Simulation summary

r²SCAN gives Au1 Ge3 Sr2 (No. 69) a states at the Fermi level of 0.13 per eV per atom. r²SCAN gives Sr2Au3Zn2 (Cmcm) a states at the Fermi level of 0.39 per eV per atom. r²SCAN gives Ir1 Pd1 Sb4 (No. 14) a states at the Fermi level of 0.49 per eV per atom. r²SCAN predicts that Y2Mn17C3 (R3) has a states at the Fermi level of 0.79 per eV per atom. r²SCAN predicts that Cu11 Y1 Zn1 (No. 12) has a states at the Fermi level of 0.32 per eV per atom. r²SCAN predicts that Au1 Mg1 Yb1 (No. 62) has a states at the Fermi level of 0.74 per eV per atom. r²SCAN predicts that Al21 Rh4 (No. 64) has a states at the Fermi level of 0.22 per eV per atom. r²SCAN predicts that Si1 Ta1 (No. 198) has a states at the Fermi level of 0.30 per eV per atom. r²SCAN predicts that Ni4 Sc5 Zn1 (No. 123) has a states at the Fermi level of 0.73 per eV per atom. r²SCAN predicts that Al2 Pd5 Y2 Zr1 (No. 127) has a states at the Fermi level of 0.59 per eV per atom. r²SCAN gives ordered MgGa$_{0.5}$Al$_{0.5}$ (No. 123) a states at the Fermi level of 0.35 per eV per atom. r²SCAN predicts that Cr8 Hf1 Nb3 (No. 156) has a states at the Fermi level of 0.58 per eV per atom. r²SCAN predicts that Au2 Ca1 Ge2 (No. 139) has a states at the Fermi level of 0.47 per eV per atom. r²SCAN gives Sn3 V12 W1 (No. 47) a states at the Fermi level of 1.04 per eV per atom. r²SCAN predicts that IrPd2In3 (Cmmm) has a states at the Fermi level of 0.44 per eV per atom. r²SCAN predicts that Ir3 Zn1 (No. 139) has a states at the Fermi level of 0.50 per eV per atom.